Simulation summary

[r2SCAN meta-GGA] BaBi2Mo4O16 (C2/c, #15): Ba 5p orbital occupancy per atom = 5.9, centroid of the occupied Ba 5p PDOS (E_VBM = 0) = -10.10 eV, Bi 6s orbital occupancy per atom = 1.8, centroid of the occupied Bi 6s PDOS (E_VBM = 0) = -7.85 eV, Bi 6p orbital occupancy per atom = 1.1, centroid of the occupied Bi 6p PDOS (E_VBM = 0) = -4.06 eV
[r²SCAN shifted to the HSE06 gap + SOC] Cs2KIF8 (I-4m2, #119): direct absorption onset at α = 1 μm⁻¹ = 4.98 eV, calculated excess of the optical onset over the energy gap = 0.01 eV, direct absorption onset at α = 10 μm⁻¹ = 4.98 eV, direct contribution to the absorption coefficient at 589 nm = 0.00 per μm, maximum theoretical PV efficiency for a 0.5-micrometer-thick absorber (direct absorption only) = 0.0 %
[HSE06 hybrid DFT] Rb2CuVBr6 (P-3m1, #164): maximum magnitude of the atomic-sphere moment μ(V) = 1.86 μ_B
[r2SCAN meta-GGA] SrZnGe2O6 (C2/c, #15): electron effective mass m_e* at 4° from c = 0.34 mₑ, electron effective mass perpendicular to that direction = 0.42 mₑ